DFT results

| crystal | space group | case | functional | remark | net magnetic moment μ [μB/atom] | measured |
|---|---|---|---|---|---|---|
| Pt₂Pd₂Ni₂AlGa | Pmmm, no. 47 | 2/2 superlattice | HISS | doubtful: the k-mesh, or the interpolation on it, may be too coarse | 0.23 | - |
| V₂FeRu | Pmmm, no. 47 | 3/3 superlattice | PBEsol | - | 0.28 | - |
| MgZrCo₂Ni₂ | P4̄m2, no. 115 | 2/2 superlattice | HISS | doubtful: the cells may be in different spin or electronic states, so their differences needn't come from the stated change | 0.44 | - |
| CuAgAlFeS₄ | P2, no. 3 | 2/2 superlattice | r2SCAN+SOC | not the ground state | 0.62 | - |
| Co₂Cu₃Pd₃ | Pmmm, no. 47 | 1/1 superlattice | HSE06 | doubtful: it relaxed to a cell whose proportions differ from the given one's by over 8% | 0.61 | - |
| ZnCoPd6 | P-3m1 | 2 + 2 superlattice | optPBE-vdW | - | 0.37 | - |
| MgFePt₂ | Pmmm, no. 47 | - | PBEsol | - | 0.89 | - |
| TaMnO2F4 | P4/mmm | 1 + 1 superlattice | LDA | - | 0.48 | - |
| LaFeO₃ | Pm3̄m, no. 221 | - | WC | - | 0.53 | LaFeO3 (orthorhombic perovskite, Pnma): saturation moment per atom = 0.0088 μB (single crystal, in a saturating field, weak ferromagnetic moment of canted antiferromagnet) |
| LaAmI₆ | P6̄, no. 174 | 1/1 superlattice | HSE06 | - | 0.75 | - |
| Mn₂Mo₂Fe | P4/m, no. 83 | 1/1 superlattice | rMS-RPBEl | - | 0.76 | - |
| Er₂Ir₃Ga | R3̄m, no. 166 | - | r2SCAN+SOC | - | 0.97 | - |
| NdHg | Pm-3m | - | HISS | doubtful: the run may have ended in a false, metastable or unconverged electronic or spin state | 2.08 | - |
| Li₂MnBr₂Cl₂ | Cmmm, no. 65 | 1/1 superlattice | WC | - | 0.71 | - |
| Co₂Ni₂SnSi | Pmc2₁, no. 26 | 1/1 superlattice | MS1 | - | 0.43 | - |
| SrCaIr2O6 | C2/m | 2 + 2 superlattice | r²SCAN | - | 0.19 | - |